Calculated properties

Crystal	System	Theory	Remark	log10 A (s⁻¹), reaction from the adsorbed state, 250 °C	log10 of the rate constant from the adsorbed state in s⁻¹ at 250 °C
hydroxylated monoclinic ZrO2(-111), with 4.5 bridging OH per nm², carrying the product of O-H* + RuO4 → O-RuO3(OH)*	reaction RuO3(OH)* + H2 → RuHO3* + H2O, cell footprint 1.33 nm², gas pressure set to 10 Pa	transition-state theory on r2SCAN+rVV10	not checked against measurements; with estimated vibrations	11.3	0.0
amorphous SiO2 with 4.1 OH per nm²	reaction O-[C3H9Si]* + HfCl4 → O-HfCl3* + [C3H9Si]Cl at a full inhibitor layer of (dimethylamino)trimethylsilane (bound by SiMe3(NMe2) + H* → SiC3H9* + C2H7N; 2.8 per nm²), 1.45 nm² cell, gas at 10 Pa	transition-state theory on r2SCAN+rVV10	not checked against measurements; one patch of a glass that a learned potential made; the slab has a lower form; with estimated vibrations	11.6	-1.5
clean TiN(100)	reaction Ru(tmm)(CO)3 → RuC7H6O3* (in which its C bonds to the surface's N; Ru(tmm)(CO)3 = tricarbonyl(trimethylenemethane)ruthenium), cell footprint 1.16 nm², gas pressure set to 10 Pa	transition-state theory on r2SCAN+rVV10	this method missed its lab check on sticking probabilities	12.7	7.0
amorphous Al2O3 with 7.2 OH per nm², carrying the product of Mo(cht)(CO)3 → Mo(cht)(CO)2* + CO	reaction Mo(cht)(CO)2* + H2 → MoH(CO)2(cht·H)*, cell footprint 1.11 nm², gas pressure set to 10 Pa	transition-state theory on r2SCAN+rVV10	not checked against measurements; a higher saddle may lie on the way; one patch of a glass that a learned potential made; the slab has a lower form; with estimated vibrations	12.1	0.5